{"formula": "BeSiN2", "sg": "Pmc21", "xc": "a calculation of effective masses (r2SCAN on HSE06's structure, without spin-orbit coupling)", "density-of-states mass of the electrons [mₑ]": 0.76, "density-of-states mass of the holes [mₑ]": 3.23, "mean hole mass [mₑ]": 1.81, "electrons' least distance to the next band, among the states near their edge [eV]": 2.00, "electron mass in the lightest direction [mₑ]": 0.35, "electron mass in the heaviest direction [mₑ]": 0.60}
{"formula": "Rh2Ge3Te3", "sg": "R-3", "xc": "r2SCAN+rVV10, without spin-orbit coupling, at 300 K", "density-of-states mass of the electrons [mₑ]": 4.01, "density-of-states mass of the holes [mₑ]": 0.17}
{"formula": "Ac3CuSiSe7", "sg": "P63", "xc": "r2SCAN+rVV10, without spin-orbit coupling, at 300 K", "density-of-states mass of the electrons [mₑ]": 1.15, "density-of-states mass of the holes [mₑ]": 3.13}
{"formula": "Ca3Mn2(CN2)5", "sg": "C2/m", "xc": "r2SCAN+rVV10", "density-of-states mass of the electrons [mₑ]": 2.31, "density-of-states mass of the holes [mₑ]": 5.17, "electrons' least distance to the next band, among the states near their edge [eV]": 0.10, "electron mass in the lightest direction [mₑ]": 0.92, "distance from the electrons' edge to the other spin's [eV]": 0.00, "electrons' distance to the next band at their edge [eV]": 0.19}
{"formula": "CsRb2K(TeO3)2", "sg": "P-3", "xc": "r2SCAN+rVV10", "density-of-states mass of the electrons [mₑ]": 2.14, "density-of-states mass of the holes [mₑ]": 1.60, "electrons' least distance to the next band, among the states near their edge [eV]": 0.50, "electron mass in the lightest direction [mₑ]": 1.24, "electron mass in the heaviest direction [mₑ]": 1.97, "distance from the electrons' edge to the other spin's [eV]": 0.00}
{"formula": "Ac3TaO7", "sg": "Cmcm", "xc": "r2SCAN+rVV10", "density-of-states mass of the electrons [mₑ]": 4.48, "density-of-states mass of the holes [mₑ]": 4.31, "electrons' least distance to the next band, among the states near their edge [eV]": 0.07, "electron mass in the lightest direction [mₑ]": 0.74, "electron mass in the heaviest direction [mₑ]": 6.22, "distance from the electrons' edge to the other spin's [eV]": 0.00}
{"formula": "Tl2Ho5In(AsO4)8", "sg": "Pmm2", "xc": "r2SCAN+rVV10", "density-of-states mass of the electrons [mₑ]": 0.43, "density-of-states mass of the holes [mₑ]": 6.92, "electrons' least distance to the next band, among the states near their edge [eV]": 0.39, "electron mass in the lightest direction [mₑ]": 0.38, "electron mass in the heaviest direction [mₑ]": 0.49, "distance from the electrons' edge to the other spin's [eV]": 0.00}
{"formula": "BaSrCoUO6", "sg": "P-1", "xc": "r2SCAN+U, without spin-orbit coupling, at 300 K", "density-of-states mass of the electrons [mₑ]": 39.17, "density-of-states mass of the holes [mₑ]": 2.98}